Simulation summary

At the r2SCAN level, NiRhPd$_{14}$ (space group Amm2, orthorhombic) shows an E$_{form}$ of 0.03 eV per atom.
According to r2SCAN, MgMn2FeC (space group P4/mmm) has an E$_{form}$ of 0.01 eV per atom.
At the r²SCAN+U level, LiGe2VO6 (space group P21/c) shows an E$_{form}$ of -2.16 eV per atom.
According to r2SCAN, SrAgGa2Al (space group I-4m2) has an E$_{form}$ of -0.41 eV per atom.